Compound  Symmetry  Case  Theory  W$_{adh}$ with Zn(0001) (DFT, r²SCAN) [J/m^2]
Ti$_{3}$Ge  Pm$\bar{3}$m, No. 221  partner: Zn(0001)  DFT-r2SCAN  2.05